Calculated properties

Q: What does r2SCAN give for W6PtRh in P4/mmm (uniaxially strained by +2% along [001], zero transverse strain)?
A: The ⟨dNN⟩ is 2.801 Å, the minimum distance from W to its nearest neighbors is 2.801 Å and the longest W bond length in the first coordination shell is 2.837 Å.

Task: estimate the PBEsol result for UAuSb2 in P4/nmm (+3% biaxial strain in the (001) plane, other dimensions held).
Answer: ⟨dNN⟩ 3.052 Å, minimum distance from U to its nearest neighbors 3.208 Å and longest U bond length in the first coordination shell 3.304 Å

Task: estimate the r2SCAN result for ScBi2AlGaN5 in Cm (lattice parameters set to ScIn2AlGaN5 values).
Answer: ⟨dNN⟩ 1.967 Å and average Bi-site bond length (4 nearest neighbors) 2.346 Å

Task: estimate the rev-vdW-DF2 result for SnSbF5 in P1 (lattice parameters set to GeSbF5 values).
Answer: ⟨dNN⟩ 2.107 Å and average Sn-site bond length (3 nearest neighbors) 2.232 Å

Task: estimate the PBEsol result for TaNbSi2P2 in Pm.
Answer: ⟨dNN⟩ 2.524 Å and mean first-shell distance at the Si site 2.907 Å

Q: What does HSE06 give for BaAg2SiSe2Te2 in Fmm2 (uniaxially strained by +3% along [001], zero transverse strain)?
A: The ⟨dNN⟩ is 2.616 Å, the minimum distance from Si to its nearest neighbors is 2.267 Å and the longest Si bond length in the first coordination shell is 2.522 Å.

Task: estimate the PBEsol result for Rb3CrO4 in I-42m (lattice parameters set to K3CrO4 values).
Answer: ⟨dNN⟩ 2.073 Å and average Rb-site bond length (4 nearest neighbors) 2.700 Å

Q: What does PBEsol give for Zr2TaMn3 in P4/mmm (on the lattice of Ti2TaMn3)?
A: The ⟨dNN⟩ is 2.557 Å and the average Zr-site bond length (14 nearest neighbors) is 2.755 Å.

Q: What does r2SCAN give for TiTaV2C4 in C2/m (lattice parameters set to HfTaV2C4 values)?
A: The ⟨dNN⟩ is 2.136 Å and the average Ti-site bond length (6 nearest neighbors) is 2.199 Å.

Q: What does PBEsol give for AgF2H in R-3m ((0001) plane strained biaxially by +2%, remaining dimensions unchanged)?
A: The ⟨dNN⟩ is 1.482 Å, the minimum distance from Ag to its nearest neighbors is 2.479 Å and the longest Ag bond length in the first coordination shell is 2.479 Å.

Task: estimate the PBEsol result for In2NBi in P4/nmm (lattice parameters set to La2NBi values).
Answer: ⟨dNN⟩ 2.545 Å and mean first-shell distance at the In site 2.420 Å

Q: What does r2SCAN give for PbRuO3 in P63/mmc (on the lattice of BaRuO3)?
A: The ⟨dNN⟩ is 2.128 Å and the average Pb-site bond length (12 nearest neighbors) is 2.878 Å.

Q: What does HSE06 give for MgGa2Se4 in P-42m (lattice parameters set to MgIn2Se4 values)?
A: The ⟨dNN⟩ is 2.520 Å and the average Ga-site bond length (4 nearest neighbors) is 2.499 Å.

Task: estimate the r2SCAN result for HfV3Mg2C2 in P3m1 (on the lattice of HfV3Pb2C2).
Answer: ⟨dNN⟩ 2.320 Å and average Mg-site bond length (12 nearest neighbors) 3.126 Å

Q: What does r2SCAN give for Ti10SeS7 in P1 (lattice parameters set to Pt10SeS7 values)?
A: The ⟨dNN⟩ is 2.446 Å and the average Ti-site bond length (6 nearest neighbors) is 2.615 Å.

Q: What does PBEsol give for Ba2LuWO6 in C2/m (lattice parameters set to Ca2LuWO6 values)?
A: The ⟨dNN⟩ is 2.088 Å and the average Ba-site bond length (5 nearest neighbors) is 2.750 Å.

Task: estimate the HSE06 result for Mg2PbZnTe4 in Pm (lattice parameters set to Mg2HgZnTe4 values).
Answer: ⟨dNN⟩ 2.709 Å and average Pb-site bond length (4 nearest neighbors) 3.006 Å

Q: What does r2SCAN give for VNi5 in F-43m (lattice parameters set to TaNi5 values)?
A: The ⟨dNN⟩ is 2.434 Å and the average V-site bond length (16 nearest neighbors) is 2.732 Å.

Task: estimate the r2SCAN result for Zr4InBi in Cmmm (+3% biaxial strain in the (100) plane, other dimensions held).
Answer: ⟨dNN⟩ 3.131 Å, minimum distance from Zr to its nearest neighbors 3.125 Å and longest Zr bond length in the first coordination shell 3.422 Å

Task: estimate the r2SCAN+D3(BJ) result for ZrTi2S3Se3 in Cm (on the lattice of Hf2ZrS3Se3).
Answer: ⟨dNN⟩ 2.507 Å and average Ti-site bond length (6 nearest neighbors) 2.525 Å

Q: What does r2SCAN give for alpha-Na2UO4 (+1.5% shear, axes [100] and [010])?
A: The ⟨dNN⟩ is 2.117 Å, the minimum distance from U to its nearest neighbors is 1.915 Å and the longest U bond length in the first coordination shell is 1.921 Å.

Q: What does r2SCAN give for SiSn in P3m1 ((0001) plane strained biaxially by -2.25%, remaining dimensions unchanged)?
A: The ⟨dNN⟩ is 2.559 Å, the minimum distance from Si to its nearest neighbors is 2.558 Å and the longest Si bond length in the first coordination shell is 2.594 Å.

Q: What does PBEsol give for PdCu in P4/mmm (on the lattice of AuCu)?
A: The ⟨dNN⟩ is 2.691 Å and the average Pd-site bond length (12 nearest neighbors) is 2.722 Å.

Task: estimate the r2SCAN result for SnGe2SeTe2 in Cm (uniaxially strained by +1.5% along [010], zero transverse strain).
Answer: ⟨dNN⟩ 2.748 Å and minimum distance from Ge to its nearest neighbors 2.622 Å